| Compound | Symmetry | Functional | Result |
|---|---|---|---|
| BaAg<sub>3</sub>Au | I4mm, #107 | r2SCAN | field gradient Vzz (Ba) 1.82 ×10²¹ V/m²; field gradient's asymmetry (Ba) 0.00; quadrupole coupling size (Ba) 10.4 MHz; highest NQR line (Ba) 5.21 MHz |
| CaYSi4 | Immm | r2SCAN | field gradient Vzz (Si) 2.08 ×10²¹ V/m²; field gradient's asymmetry (Si) 0.80 |
| Ra<sub>3</sub>Rh(CN)<sub>3</sub> | P6<sub>3</sub>/m, #176 | r2SCAN | field gradient Vzz (Ra) 23.0 ×10²¹ V/m²; field gradient's asymmetry (Ra) 0.39; field gradient Vzz (Rh) 8.38 ×10²¹ V/m²; field gradient's asymmetry (Rh) 0.00; field gradient Vzz (C) -5.40 ×10²¹ V/m²; field gradient's asymmetry (C) 0.15 |
| BaIn2Br6 | R3 | r²SCAN+rVV10 | field gradient Vzz (Ba) 4.45 ×10²¹ V/m²; field gradient's asymmetry (Ba) 0.00; quadrupole coupling size (Ba) 25.4 MHz; highest NQR line (Ba) 12.7 MHz |